Computed values

1. Na-doped polar orthorhombic ZrO2 (Pca2₁) with Na on 6.25% of cation sites and charge-compensating vacancies on 4.69% of O sites, relaxed lattice parameters and positions (zero stress), one Zr30Na2O61 SQS, no configurational averaging: r2SCAN+rVV10 mean Z* of Na 1.15 e, mean Z* of Zr 5.28 e, mean Z* of O -2.64 e